DFT results

Task: estimate the r2SCAN+D3(BJ)-ATM result for a neutral In interstitial in ZnIn2SnO6 [R3] (40-atom cell, from the pure elements).
Answer: E_form 5.1 eV

Q: What does HSE06 give for a neutral Ba monovacancy (V_Ba) in orthorhombic Zn4PtBa [Pmma, #51] (24-atom cell, from the pure elements) (remark: doubtful: it includes the strain energy of another functional's geometry)?
A: The E_form is 2.7 eV.

Task: estimate the BEEF-vdW result for a neutral S vacancy (site 1 of 2) in Hf3S5Te [P31m] (27-atom cell, from the pure elements) (remark: doubtful: it includes the strain energy of another functional's geometry).
Answer: E_form 3.9 eV

Task: estimate the PBEsol result for a neutral As antisite on the Cu site (As_Cu) (4-fold site) in tetragonal Cu3MgBa2As4 [P-4m2, #115] (30-atom cell, from the pure elements).
Answer: E_form 1.3 eV

Q: What does LDA give for a neutral Zr antisite on the Zn site (Zr_Zn) in rhombohedral Zn3RuZr2 [R-3m, #166] (24-atom cell, from the pure elements) (remark: doubtful: it includes the strain energy of another functional's geometry)?
A: The E_form is 0.2 eV.

Task: estimate the MACE-MPA-0 (machine-learned potential) result for a neutral Ge antisite on the Sn site (Ge_Sn) (site 3 of 5) in monoclinic Si6GeSn5 [Cm, #8] (36-atom cell, from the pure elements).
Answer: E_form -0.1 eV

Task: estimate the r2SCAN result for a neutral Se monovacancy (V_Se) (site 2 of 2) in triclinic Y6GeP2Se3 [P-1, #2] (36-atom cell, from the pure elements).
Answer: E_form 4.7 eV

Q: What does PET-OMat-S (machine-learned potential) give for a neutral Zn monovacancy (V_Zn) in rhombohedral ZnMgSeTe [R3m, #160] (28-atom cell, from the pure elements)?
A: The E_form is 2.5 eV.

Task: estimate the BEEF-vdW result for a neutral As monovacancy (V_As) in trigonal CoZr6As2 [P31m, #157] (27-atom cell, from the pure elements) (remark: doubtful: it includes the strain energy of another functional's geometry).
Answer: E_form 4.5 eV

Task: estimate the PBEsol result for a neutral Sb monovacancy (V_Sb) in tetragonal La2Sb [P4/nmm, #129] (24-atom cell, La-rich).
Answer: E_form 1.5 eV

Task: estimate the MACE-MPA-0 (machine-learned potential) result for a neutral Sr vacancy in SrPdAg4 [F-43m] (24-atom cell, from the pure elements).
Answer: E_form 3.0 eV

Task: estimate the r2SCAN+D3(BJ)-ATM result for a neutral La monovacancy (V_La) in rhombohedral La2SeF2Cl2 [R-3m, #166] (28-atom cell, from the pure elements) (remark: doubtful: the cell, or its vacuum, may be too small for this result).
Answer: E_form 10.5 eV

Task: estimate the PET-MAD-S 1.6 (machine-learned potential) result for a neutral C monovacancy (V_C) (site 2 of 4) in monoclinic MoNbZr6C8 [C2/m, #12] (48-atom cell, from the pure elements).
Answer: E_form 0.9 eV

Task: estimate the PBEsol result for a neutral O monovacancy (V_O) (site 2 of 2) in tetragonal LuSi2TaO8 [I-4m2, #119] (36-atom cell, from the pure elements).
Answer: E_form 5.3 eV

Q: What does r2SCAN give for a neutral Cu antisite on the Se site (Cu_Se) (3-fold site) in triclinic CuLaSrSe3 [P-1, #2] (36-atom cell, from the pure elements)?
A: The E_form is 4.1 eV.

Task: estimate the optB88-vdW result for a neutral Au-on-As antisite in K3Au3As2 [R-3m] (32-atom cell, from the pure elements) (remark: doubtful: it includes the strain energy of another functional's geometry).
Answer: E_form 1.4 eV